Computed values

an extra Ag atom in amorphous sp²-bonded BN, charge -1, Fermi level at mid-gap, mean over cells' lowest sites; HSE06 on r2SCAN geometries (remark: not checked against measurements; the glass is a bond-switching model; the guest binds to a flaw of the glass in some cells; the glass settled further in some cells); solution energy relative to a free Ag atom: -0.19 eV
tetragonal Ru₂Al₃ (I4/mmm), Ni_Ru; RPBE on r2SCAN geometries (remark: not checked against measurements); solution energy of Ni relative to bulk Ni and bulk Ru: 0.31 eV